| Crystal | Space group | Case | Theory | Mean transverse normal strain [%] |
|---|---|---|---|---|
| Sr3TiAl2O9 | P-3m1 | +3% uniaxial strain along [0001] | DFT (r2SCAN) | -0.685 |
| ordered AlAs0.4Sb0.6 | R-3m, No. 166 | uniaxially strained by +1% along [0001] | DFT (r2SCAN) | -0.297 |
| Ce2HfO6 | P-3m1 | -3% uniaxial strain along [0001] | DFT (r2SCAN) | 1.116 |
| BiNiO3 | R3c, No. 161 | uniaxially strained by +2% along [0001] | DFT (r2SCAN) | -0.446 |
| Sn3Ge12Pb | P3m1, No. 156 | uniaxially strained by +0.5% along [11-20] | DFT (r2SCAN) | -0.124 |
| HfIr5Al4 | P4/mmm | +0.75% uniaxial strain along [001] | DFT (r2SCAN) | -0.226 |
| VPd5Te | P4/mmm, No. 123 | uniaxially strained by -0.75% along [001] | DFT-PBEsol | 0.303 |
| Co6SiSb | P4/mmm, No. 123 | uniaxially strained by -2.25% along [001] | DFT-PBEsol | 0.918 |
| Fe4CoIn2 | R-3m | +0.75% uniaxial strain along [0001] | DFT-PBEsol | -0.199 |
| Sc3Ti5N8 | R-3m, No. 166 | uniaxially strained by +1% along [1-100] | DFT (r2SCAN) | -0.207 |
| Sc3Ga2Al2N7 | R3m, No. 160 | uniaxially strained by -1.2% along [11-20] | hybrid DFT (HSE06) | 0.274 |
| CuAl2-type FeGe2 | - | uniaxially strained by -0.75% along [001] | DFT (r2SCAN) | 0.127 |